Simulation summary

hydroxylated (0001) slab of wurtzite ZnO (bridging OH: 5.6 nm⁻²), surface Zn atom (bonded to 3 O, and to O of the adsorbate; 1.2 Å below the adsorbate-free surface's top heavy atom) beside the adsorbed product of the step O-Sn(NMe2)3* + H2O → O-Sn(NMe2)2(OH)* + HNMe2 (earlier: Sn(NMe2)4 binds at O-H and loses NMe2 as HNMe2), adsorbed at an areal density of 0.92/nm² by r2SCAN ΔSCF on r2SCAN+rVV10 geometries (remark: its lab check passed, but had no case like this; the slab has an unscreened polarization field; the slab's own field lowers the top's lines by roughly 0.2 eV against the substrate's; its calibration, in a metal, may not carry over; the product may have lower forms) => Zn 2p3/2 core-level binding energy (CLBE, from the surface's pre-adsorption vacuum level, aligned to one measured peak) 1024.14 eV